* amorphous SiO2 with 4.1 OH per nm², bis(cyclopentadienyl)dimethylhafnium adsorbed on a full inhibitor layer of trimethoxy(propyl)silane (bound by Si(nPr)(OMe)3 + H* → SiC5H13O2* + CH4O; 2.8 per nm²), 1.45 nm² cell, gas at 10 Pa: transition-state theory on optB88-vdW//r2SCAN+rVV10 (remark: not checked against measurements; one patch of a glass that a learned potential made; the slab has a lower form; with estimated vibrations) log10 θ_eq of the intact molecule at 250 °C, neglecting reactions -6.8